Within a collision-limit estimate on CCSD(T)//PBE0-D3(BJ), the gas-phase reaction TaF2(OH)3 → TaF(OH)3 + F (remark: not checked against measurements) is found to have a log10 of an upper bound on the high-pressure rate constant in s⁻¹ (200 °C) of -47.3, a log10 of an upper bound on the high-pressure rate constant in s⁻¹ (300 °C) of -35.8 and a log10 of an upper bound on the high-pressure rate constant in s⁻¹ (400 °C) of -27.7.

An O atom (neighbours Ga at 1.89 Å (which has 4 O), Zn at 2.04 Å (4 O), In at 2.19 Å (5 O), In at 2.36 Å (6 O)) in InGaZnO4 with an amorphous structure (defect-free, quenched sample 1, 1 eV broadening, energy scale calibrated to ZnO's measured peak) was studied in r2SCAN with a full core hole (remark: not checked against measurements; a learned potential made the glass), where its peak cross-section of the O K-edge absorption (1st of 4 peaks) equals 1.16 Mb, its peak cross-section of the O K-edge absorption (2nd of 4 peaks) equals 1.01 Mb, its peak cross-section of the O K-edge absorption (3rd of 4 peaks) equals 0.92 Mb and its peak cross-section of the O K-edge absorption (4th of 4 peaks) equals 0.35 Mb.

The band of the Mo-N stretch of N bonded to Mo and Si (mixed with the twist of NH2 bonded to two Si; Si-N stretch of N bonded to Mo and Si; one mode per cell) at the reacting site before the step N-MoF5* + N2H4 → N-MoF4(NHNH2)* + HF (earlier: MoF6 binds at N-H and loses F as HF; one surface proton had also moved) on β-Si3N4(0001) with NH2 and NH coverages of 6.0 and 6.0 nm⁻² (1.5 nm² cell) was studied in PBEsol (remark: not checked against measurements), where its infrared intensity (per cell, field normal to the surface) equals 210 km/mol.

an m-HfO2 (100) slab in vacuum (P21/c, 6 cation layers) (with 3 H2O taken up on each face per 27 Å² cell) was studied in r2SCAN+rVV10 (remark: not checked against measurements; some molecules are loosely bound and turn easily; sensitive to the arrangement of H), where its mean bond length in cation layer 1 (counted from the face with the higher vacuum level) equals 2.128 Å, its mean bond length in cation layer 2 (counted from the face with the higher vacuum level) equals 2.126 Å, its mean bond length in cation layer 3 (counted from the face with the higher vacuum level) equals 2.125 Å, its mean bond length in cation layer 4 (counted from the face with the higher vacuum level) equals 2.125 Å, its mean bond length in cation layer 5 (counted from the face with the higher vacuum level) equals 2.126 Å and its mean bond length in cation layer 6 (counted from the face with the higher vacuum level) equals 2.129 Å.

The reaction Ru(tmm)(CO)3 → Ru(tmm)(CO)2* + CO (Ru(tmm)(CO)3 = tricarbonyl(trimethylenemethane)ruthenium) at a full inhibitor layer of (dimethylamino)trimethylsilane (bound by SiMe3(NMe2) + H* → SiC3H9* + C2H7N; 2.5 per nm²) on amorphous Si2N2O with 1.7 NH2, 3.4 OH and 3.4 NH per nm² (1.18 nm² cell) was studied in optB88-vdW//r2SCAN+rVV10 (remark: not checked against measurements; a spectator ligand has slipped on or left its metal; its edge-sharing tetrahedra may be unusually reactive; one patch of a glass that a learned potential made; the slab has a lower form), where its reaction energy (from the separated reactants to the adsorbed products) equals 1.92 eV and its reaction energy (from the separated reactants to the separated products) equals 2.09 eV.

An O atom (bonded to 4 In; 3.60 Å from the defect) at an O vacancy (charge +2; the missing O was bonded to 2 In and 1 Ga; nearest metals In at 2.1 Å, In at 2.2 Å, Ga at 2.2 Å, In at 3.2 Å and In at 3.9 Å) in amorphous 4:1:1 indium-gallium-zinc oxide was studied in r2SCAN (remark: not checked against measurements; a learned potential made the glass; without the cell's charged background, about 0.2 eV higher per unit of positive charge; with the core hole its sign may differ), where its initial-state O 1s binding-energy shift (relative to its element's mean in the defect-free film) equals 0.55 eV and its initial-state O 1s binding-energy shift (relative to the same atom without the defect) equals -0.14 eV.

Within r2SCAN, a Zn atom (bonded to 3 O; 3.07 Å from the defect) at an O vacancy (charge +2; the missing O was bonded to 1 In and 2 Ga; nearest metals In at 2.2 Å, Ga at 3.0 Å, Ga at 3.0 Å, Zn at 3.1 Å and Ga at 3.4 Å) in amorphous In-Ga-Zn oxide (In:Ga:Zn = 1:1:2) (remark: such values missed their lab check; a learned potential made the glass) is found to have a quadrupole coupling C_Q of ⁶⁷Zn of 53.0 MHz and a field-gradient asymmetry η of 0.16.

an adlayer of OH on the Al-terminated (110) surface of Al3Ta (1.4 nm² cell) was studied in rev-vdW-DF2 (remark: not checked against measurements; the surface itself rearranges; at best metastable in rev-vdW-DF2), where its mean formation energy per adsorbate (20.1 per nm², against H2O(g) and H2(g)) equals -1.14 eV.

Within r2SCAN+rVV10//rev-vdW-DF2, SiBr* → Br* + Si* on Mo(110) (remark: the same calculation in rev-vdW-DF2 missed its lab check; the saddle is mainly another motion than the bond's breaking) is found to have an activation barrier from the adsorbed reactant of 0.28 eV.

Within r2SCAN on HSE06 geometries, a Mg-on-Al substitution (Mg_Al) in AlN (charge 0, spin 1/2, about C3v symmetry, nucleus: N with 4 Al at 1.89 to 1.90 Å, 2.9 Å from the atom with the most spin, mean of 3 alike) (remark: in a test radical the isotropic part was over 25% off the all-electron value) is found to have an isotropic ¹⁴N hyperfine coupling a of 3.69 MHz and an axial ¹⁴N hyperfine coupling b (A∥ = a + 2b) of 3.24 MHz.

P_As at the (111) extrinsic stacking fault in GaAs in F-43m (charge 0) was studied in r2SCAN (VASP), where its Bader charge of P (on the site nearest the fault plane) equals -0.8 e, its shortest P-Ga distance (on the site nearest the fault plane) equals 2.394 Å, its displacement of P off its site (on the site nearest the fault plane) equals 0.00 Å, its Bader charge of P (far from the fault) equals -0.8 e, its shortest P-Ga distance (far from the fault) equals 2.394 Å and its displacement of P off its site (far from the fault) equals 0.00 Å.

wurtzite GaN with Sc on 41.7% of the cation sites, with the dopants confined to every second basal plane (stress-free, Ga28Sc20N48 cell) was studied in r2SCAN (remark: not checked against measurements), where its static permittivity perpendicular to c (at fixed strain) equals 11.41 and its static permittivity along c (at fixed strain) equals 12.75.

Within r2SCAN+rVV10//rev-vdW-DF2, SiClI adsorbed on Si-terminated HfSi(210) (axes b < c < a) (remark: the same calculation in rev-vdW-DF2 missed its lab check) is found to have a formation energy (against HCl(g), SiH4(g), HI(g) and H2(g)) of -2.98 eV.

the surface reaction Mo(NH)Cl4(ads) + H(ads) → Mo(NH)Cl3(ads) + HCl(ads) on Mo/N-terminated β-Mo2N(001) was studied in harmonic transition-state theory on optB88-vdW//rev-vdW-DF2 (remark: the same calculation in rev-vdW-DF2 missed its lab check on barriers; close to its periodic image, so may depend on the cell's size; only an estimate, as no saddle converged), where its log10 of the forward rate constant in s⁻¹ (200 °C, per site at unit coverages) equals -17.9, its log10 of the forward rate constant in s⁻¹ (300 °C, per site at unit coverages) equals -12.1 and its log10 of the forward rate constant in s⁻¹ (400 °C, per site at unit coverages) equals -8.0.

A Zn atom (bonded to 4 O; 1.98 Å from the defect) at an O vacancy (charge +2; the missing O was bonded to 1 Ga and 2 Zn; nearest metals Zn at 2.0 Å, Ga at 2.0 Å, Zn at 2.5 Å, Zn at 3.2 Å and Ga at 3.2 Å) in amorphous ternary oxide containing gallium and zinc in a mole ratio of 1 to 5 was studied in r2SCAN (remark: not checked against measurements; a learned potential made the glass; without the cell's charged background, about 0.2 eV higher per unit of positive charge; with the core hole its sign may differ), where its initial-state Zn 1s binding-energy shift (relative to its element's mean in the defect-free film) equals 0.03 eV and its initial-state Zn 1s binding-energy shift (relative to the same atom without the defect) equals 0.45 eV.

Within LC-ωPBE-D3(BJ)/SMD//B3LYP-D4 with no outer waters, the aqueous conversion of [Zn(SO3)(H2O)5] (octahedral, singlet, ligand bound by 1 O) to [Zn(SO3)(H2O)3] (square pyramidal, singlet, ligand bound by 2 O) (balanced by liquid water; ligand, in any protonation state: sulfite) (remark: not checked against measurements) is found to have a standard Gibbs energy change at 25 °C of -1.0 kJ/mol.

the gas-phase dissociation InH3(NH3) → InH2(NH3) + H was studied in ωB97M-V//ωB97X-D3(BJ) (remark: not checked against measurements), where its bond dissociation energy at 0 K equals 3.19 eV.

Within ωB97X-D3(BJ), the gas-phase protolysis Ru(C2H5)Cp(CO)2 + CH3OH → Ru(C2H5)(CH3O)(CO)2 + CpH is found to have an activation entropy at 298 K and 1 bar (from separated reactants, singlet path) of -176.9 J/(mol K) and a zero-point contribution to the activation enthalpy (from separated reactants, singlet path) of -11.6 kJ/mol.

the [Ge(C2H3O2)(C2H4O2)(OH)3] species in an aqueous medium (trigonal bipyramidal, singlet, ligand bound by 2 carboxyl O, protonated at carboxyl O; ligand, in any protonation state: acetate) was studied in ωB97M-V/SMD//B3LYP-D4 with no outer waters, where its HOMO energy equals -10.673 eV, its LUMO energy (may be a diffuse state) equals 0.649 eV, its continuum solvation energy equals -66.3 kJ/mol and its dipole moment equals 7.13 D.

Within HSE06-D3(BJ)//r2SCAN+rVV10, the etch step (*O)3SiBr + HCl(g) → (*O)2SiBrCl + *OH (HCl breaking the Si-O back bond) on α-cristobalite SiO2(101) with 4.9 single silanols per nm² (1.63 nm² cell) (remark: not checked against measurements) is found to have an adsorption energy before reaction (negative if bound) of -0.35 eV, a reaction energy (from the separated reactants to the product) of 0.93 eV and a reaction energy (from the separated reactants to the product, at the best site found) of 0.11 eV.

Within PBEsol, interstitial Cl in CaSi2 in R-3m (remark: not checked against measurements; a host atom left its site as it relaxed) is found to have a formation energy relative to that of Cl's most stable site (extreme Ca-rich limit, where a native defect costs no energy) of 0.85 eV, a formation energy relative to that of Cl's most stable site (extreme Si-rich limit, where a native defect costs no energy) of 0.97 eV and a formation energy relative to that of Cl's most stable site (chemical potentials midway between their two extremes) of 0.15 eV.

gaseous MnBr(CO)3 (name: bromotricarbonylmanganese) was studied in B2GP-PLYP-D3(BJ)//ωB97X-D3(BJ) (remark: not checked against measurements; spin-contaminated), where its vertical electron affinity equals 1.19 eV, its adiabatic electron affinity equals 1.46 eV and its anion vertical detachment energy equals 1.69 eV.

Within ωB97M-V/SMD//B3LYP-D4 with no outer waters, the aqueous [PbF(H2O)3]⁺ ion (distorted seesaw, singlet) is found to have an intrinsic atomic orbital charge on Pb of 1.39 e, an intrinsic atomic orbital charge on the F ligand of -0.74 e, a mean intrinsic atomic orbital charge per water ligand of 0.12 e and an intrinsic atomic orbital charge on the most positive H of 0.429 e.

An Al interstitial defect (Al_i) in 4H-SiC (4H polytype, charge +3, no free-carrier scattering, 1e20 defects/cm³) was studied in HSE06 (partly with r2SCAN force constants) + T-matrix and Boltzmann transport (remark: the same calculation in r2SCAN missed its lab check on dopants that give free carriers; the defect's scattering is probably a little low), where its lattice thermal conductivity at 300 K (perpendicular to c) equals 293 W/(m K) and its lattice thermal conductivity at 300 K (along c) equals 259 W/(m K).